Computed values

Q: What does r²SCAN give for the (011) surface of Pb2ScOsO6 in Ima2?
A: The surface energy is 0.65 J/m2.

Q: What does PBEsol give for CoPd3S in R-3c?
A: The energy of formation is -0.15 eV/atom.

Q: What does HSE06 give for Li3WO4(OH) in P-1?
A: The theoretical least direct gap is 5.39 eV and the theoretical band gap with spin-orbit coupling is 5.27 eV.

Q: What does r2SCAN+rVV10 give for P2S5 in C2?
A: The volume is 23.1 Å³/atom.